Computed values

* MnRhO4 [No. 113], element: H: r2SCAN+U capacity on filling it with H 120 mAh/g, largest strain on filling it with H 7.7 %